DFT results

compound  method  Hirshfeld charge of Pt in the first reactant [e]  silicon-silicon internuclear separation in the reacting bond of the second reactant [Å]  order of the reacting silicon-silicon bond in the second reactant from Mayer analysis  net atomic charge of the reacting Si in reactant 2 by Hirshfeld partitioning [e]
the gas-phase oxidative addition Pt(CH3)2(CO)2 + Si2H6 → Pt(SiH3)2(CH3)2(CO)2  ωB97X-D3(BJ)  0.27  2.33  0.95  0.2